First-principles data

Co2(AsO4)Cl [P21/m, #11] (absolute temperature 600 K) was studied in r²SCAN+U, where its force from third-order IFCs as % of that from second-order IFCs at classical thermal displacements equals 24, its 4ph percentage of the scattering rate of heat-carrying modes equals 20 and its percentage contribution of tunneling to thermal conductivity equals 22.
Within r2SCAN meta-GGA, Tm2CuB4O10 [P21/c] (at 300 K) is found to have a force from third-order IFCs as % of that from second-order IFCs at classical thermal displacements of 11, a 4ph percentage of the scattering rate of heat-carrying modes of 5 and a percentage contribution of tunneling to thermal conductivity of 7.
Within r2SCAN meta-GGA, BaGdF5 [C2/c, #15] (absolute temperature 300 K) is found to have a force from third-order IFCs as % of that from second-order IFCs at classical thermal displacements of 19, a 4ph percentage of the scattering rate of heat-carrying modes of 17 and a percentage contribution of tunneling to thermal conductivity of 18.
Within r²SCAN+U, ilmenite-type NiMnO3 (absolute temperature 600 K) is found to have a force from third-order IFCs as % of that from second-order IFCs at classical thermal displacements of 18, a 4ph percentage of the scattering rate of heat-carrying modes of 7 and a percentage contribution of tunneling to thermal conductivity of 4.
Within r²SCAN+U, YCrIrO6 [P-31c, #163] (absolute temperature 600 K) is found to have a force from third-order IFCs as % of that from second-order IFCs at classical thermal displacements of 22, a 4ph percentage of the scattering rate of heat-carrying modes of 7 and a percentage contribution of tunneling to thermal conductivity of 9.
Within r²SCAN+rVV10, Ca3Te2Se [Immm, #71] (absolute temperature 300 K) is found to have a force from third-order IFCs as % of that from second-order IFCs at classical thermal displacements of 19, a 4ph percentage of the scattering rate of heat-carrying modes of 9 and a percentage contribution of tunneling to thermal conductivity of 2.
Li2O [Fm-3m, #225] (absolute temperature 600 K) was studied in r2SCAN meta-GGA, where its force from third-order IFCs as % of that from second-order IFCs at classical thermal displacements equals 23, its 4ph percentage of the scattering rate of heat-carrying modes equals 20 and its percentage contribution of tunneling to thermal conductivity equals 9.
Ag2FeGaO4 [P-3m1, #164] (absolute temperature 600 K) was studied in r²SCAN+U, where its force from third-order IFCs as % of that from second-order IFCs at classical thermal displacements equals 24, its 4ph percentage of the scattering rate of heat-carrying modes equals 20 and its percentage contribution of tunneling to thermal conductivity equals 4.
chalcopyrite MgSiP2 [I-42d] (at 600 K) was studied in r2SCAN meta-GGA, where its force from third-order IFCs as % of that from second-order IFCs at classical thermal displacements equals 23, its 4ph percentage of the scattering rate of heat-carrying modes equals 13 and its percentage contribution of tunneling to thermal conductivity equals 3.
Within r2SCAN meta-GGA, Li2SrSnS4 [I-42m, #121] (absolute temperature 300 K) is found to have a force from third-order IFCs as % of that from second-order IFCs at classical thermal displacements of 19, a 4ph percentage of the scattering rate of heat-carrying modes of 9 and a percentage contribution of tunneling to thermal conductivity of 7.
Cd2Si2As3P [C2, #5] (absolute temperature 600 K) was studied in r2SCAN meta-GGA, where its force from third-order IFCs as % of that from second-order IFCs at classical thermal displacements equals 25, its 4ph percentage of the scattering rate of heat-carrying modes equals 22 and its percentage contribution of tunneling to thermal conductivity equals 3.
GaNbO4 [C2/m, #12] (absolute temperature 600 K) was studied in r2SCAN meta-GGA, where its force from third-order IFCs as % of that from second-order IFCs at classical thermal displacements equals 18, its 4ph percentage of the scattering rate of heat-carrying modes equals 11 and its percentage contribution of tunneling to thermal conductivity equals 17.
Within r2SCAN meta-GGA, CuMoO4 [P-1, #2] (absolute temperature 600 K) is found to have a force from third-order IFCs as % of that from second-order IFCs at classical thermal displacements of 21, a 4ph percentage of the scattering rate of heat-carrying modes of 27 and a percentage contribution of tunneling to thermal conductivity of 19.
Within r2SCAN meta-GGA, NaCuO [I4/mmm, #139] (absolute temperature 300 K) is found to have a force from third-order IFCs as % of that from second-order IFCs at classical thermal displacements of 23, a 4ph percentage of the scattering rate of heat-carrying modes of 9 and a percentage contribution of tunneling to thermal conductivity of 5.
CrV2MoO6 [R3] (at 300 K) was studied in r²SCAN+U, where its force from third-order IFCs as % of that from second-order IFCs at classical thermal displacements equals 15, its 4ph percentage of the scattering rate of heat-carrying modes equals 2 and its percentage contribution of tunneling to thermal conductivity equals 1.
LiSmP4O12 [C2/c, #15] (absolute temperature 600 K) was studied in r2SCAN meta-GGA, where its force from third-order IFCs as % of that from second-order IFCs at classical thermal displacements equals 18, its 4ph percentage of the scattering rate of heat-carrying modes equals 23 and its percentage contribution of tunneling to thermal conductivity equals 30.
Sr2H3I [P-3m1, #164] (absolute temperature 300 K) was studied in r2SCAN meta-GGA, where its force from third-order IFCs as % of that from second-order IFCs at classical thermal displacements equals 19, its 4ph percentage of the scattering rate of heat-carrying modes equals 18 and its percentage contribution of tunneling to thermal conductivity equals 10.
Within r2SCAN meta-GGA, Y2(CN2)3 [C2/m, #12] (absolute temperature 600 K) is found to have a force from third-order IFCs as % of that from second-order IFCs at classical thermal displacements of 21, a 4ph percentage of the scattering rate of heat-carrying modes of 19 and a percentage contribution of tunneling to thermal conductivity of 10.
CsYHgSe3 [Cmcm, #63] (absolute temperature 300 K) was studied in r²SCAN+rVV10, where its force from third-order IFCs as % of that from second-order IFCs at classical thermal displacements equals 23, its 4ph percentage of the scattering rate of heat-carrying modes equals 14 and its percentage contribution of tunneling to thermal conductivity equals 9.
Within r2SCAN meta-GGA, Na5Nd4Si4O16F [I-4] (at 300 K) is found to have a force from third-order IFCs as % of that from second-order IFCs at classical thermal displacements of 15, a 4ph percentage of the scattering rate of heat-carrying modes of 24 and a percentage contribution of tunneling to thermal conductivity of 54.
MgFeSn2O6 [P1, #1] (absolute temperature 600 K) was studied in r²SCAN+U, where its force from third-order IFCs as % of that from second-order IFCs at classical thermal displacements equals 21, its 4ph percentage of the scattering rate of heat-carrying modes equals 8 and its percentage contribution of tunneling to thermal conductivity equals 11.
Within r²SCAN+U, CrZrSnO6 [P42nm] (at 600 K) is found to have a force from third-order IFCs as % of that from second-order IFCs at classical thermal displacements of 20, a 4ph percentage of the scattering rate of heat-carrying modes of 9 and a percentage contribution of tunneling to thermal conductivity of 21.
Within r²SCAN+rVV10, GeSiSe3 [P-31m, #162] (absolute temperature 300 K) is found to have a force from third-order IFCs as % of that from second-order IFCs at classical thermal displacements of 18, a 4ph percentage of the scattering rate of heat-carrying modes of 8 and a percentage contribution of tunneling to thermal conductivity of 6.
La2MnAgAs2O2 [P-4m2, #115] (absolute temperature 600 K) was studied in r2SCAN meta-GGA, where its force from third-order IFCs as % of that from second-order IFCs at classical thermal displacements equals 26, its 4ph percentage of the scattering rate of heat-carrying modes equals 14 and its percentage contribution of tunneling to thermal conductivity equals 9.